Calculated properties

We ran ωB97X-D3(BJ) on the gas-phase protolysis Ru(C2H5)Cp(CO)2 + HCl → RuCpCl(CO)2 + C2H6 and found that its singlet TS entropy with respect to the isolated reactants (step 1 of 2, 298 K, 1 bar) is -144.9 J/(mol K) and its ZPE contribution to ΔH‡ referenced to infinitely separated reactants (singlet channel, step 1 of 2) is -0.8 kJ mol⁻¹. When the gas-phase ligand exchange Ni(CH2CHCH2)Cp + Al(CH3)3 → Ni(CH3)Cp + Al(CH2CHCH2)(CH3)2 is calculated with ωB97X-D3(BJ) (remark: spin-contaminated), the singlet TS entropy with respect to the isolated reactants (step 1 of 2, 298 K, 1 bar) is -181.9 J/(mol K) and the ZPE contribution to ΔH‡ referenced to infinitely separated reactants (singlet channel, step 1 of 2) is 2.1 kJ mol⁻¹. When gas-phase H<sub>2</sub> oxidative addition to the (acac)Rh fragment giving (acac)RhH<sub>2</sub> (acac: acetylacetonate) is calculated with ωB97X-D3(BJ) (remark: a ground state's spin is unsure), the transition-state entropy at 298 K and 1 bar (relative to the separated reactants, triplet path, step 2 of 2) is -100.6 J/(mol K) and the zero-point contribution to the transition-state enthalpy (relative to the separated reactants, triplet path, step 2 of 2) is 5.9 kJ/mol. We ran ωB97X-D3(BJ) on the ligand redistribution SiF<sub>4</sub>(g) + AlH(CH<sub>3</sub>)<sub>2</sub>(g) → SiHF<sub>3</sub>(g) + Al(CH<sub>3</sub>)<sub>2</sub>F(g) and found that its singlet TS entropy with respect to the isolated reactants (step 2 of 2, 298 K, 1 bar) is -164.7 J/(mol K) and its ZPE contribution to ΔH‡ referenced to infinitely separated reactants (singlet channel, step 2 of 2) is 11.0 kJ mol⁻¹. We ran ωB97X-D3(BJ) on the gas-phase reaction Al(CH3CH(CH3)O)(CH3)2 + Si(NH2)(OSiH3)3 → Al(CH3)2(NH2) + Si(OSiH3)3(OCH(CH3)2) (second reactant: a molecular model of an amino group on oxide; surface modeled: silicon oxynitride) and found that its singlet TS entropy with respect to the isolated reactants (step 1 of 2, 298 K, 1 bar) is -273.4 J/(mol K) and its ZPE contribution to ΔH‡ referenced to infinitely separated reactants (singlet channel, step 1 of 2) is 14.3 kJ mol⁻¹. We ran ωB97X-D3(BJ) on the ligand redistribution MoOCl<sub>4</sub>(g) + AlI<sub>3</sub>(g) → MoOCl<sub>3</sub>I(g) + AlClI<sub>2</sub>(g) and found that its transition-state entropy at 298 K and 1 bar (relative to the separated reactants, singlet path) is -179.8 J/(mol K) and its zero-point contribution to the transition-state enthalpy (relative to the separated reactants, singlet path) is 2.3 kJ/mol. When gas-phase Si<sub>2</sub>H<sub>6</sub> oxidative addition to the (acac)Rh fragment giving (acac)Rh(SiH<sub>3</sub>)<sub>2</sub> (acac: acetylacetonate) is calculated with ωB97X-D3(BJ) (remark: a ground state's spin is unsure), the singlet TS entropy with respect to the isolated reactants (step 2 of 2, 298 K, 1 bar) is -193.9 J/(mol K) and the ZPE contribution to ΔH‡ referenced to infinitely separated reactants (singlet channel, step 2 of 2) is 8.5 kJ mol⁻¹. We ran ωB97X-D3(BJ) on the oxidative addition reaction Ru(dmbd)(CO)<sub>2</sub> + CH<sub>4</sub> → RuH(dmbd)(CH<sub>3</sub>)(CO)<sub>2</sub> in the gas phase (dmbd: 2,3-dimethylbutadiene) and found that its singlet TS entropy with respect to the isolated reactants (step 2 of 2, 298 K, 1 bar) is -149.2 J/(mol K) and its ZPE contribution to ΔH‡ referenced to infinitely separated reactants (singlet channel, step 2 of 2) is -0.2 kJ mol⁻¹.